Computed values

formula & space group & functional & lowest optical-branch frequency at the BZ center (negative for an imaginary mode) [1/cm] \\
\hline
KNa₂P & No. 225 & HSE06 & 130.5 \\